Calculated properties

palmierite-type Nb2Ba3O8, (0001) surface
functional: DFT (r2SCAN)
E_surf: 0.71 J m-2

GaAlO2 (R-3m), (01-15) surface
functional: r2SCAN+rVV10
E_surf: 1.62 J m-2

NbZr3C4 (R-3m, No. 166), (01-18) surface
functional: DFT (r2SCAN)
E_surf: 1.58 J m-2

Be8Sn7GeAs12P4 (P1), (01-1) surface
functional: DFT (r2SCAN)
remark: may be polar
E_surf: 0.94 J m-2

Ta4N5 (I4/m, No. 87), (100) surface
functional: DFT (PBEsol)
E_surf: 2.00 J m-2

Y3GeN2 (P6_3/mmc, No. 194), (21-30) surface
functional: r2SCAN+rVV10
E_surf: 1.52 J m-2

ReY2C2 (Pnma, No. 62), (010) surface
functional: DFT (r2SCAN)
E_surf: 1.48 J m-2

BiSbO4 (bismuth antimonate) (P2_1/c, No. 14), (11-2) surface
functional: r2SCAN+rVV10
E_surf: 0.89 J m-2

La3Zn11 (Immm), (010) surface
functional: r2SCAN+rVV10
E_surf: 1.28 J m-2

Na6BeO4 (P63mc), (0001) surface
functional: r2SCAN+rVV10
remark: may be polar
E_surf: 0.80 J m-2

Ga2Ni2Ge (P-3m1, No. 164), (01-12) surface, no spin
functional: DFT (r2SCAN)
E_surf: 1.11 J m-2

Hf3MgN4 (I4/mmm, No. 139), (100) surface
functional: r2SCAN+rVV10
E_surf: 1.92 J m-2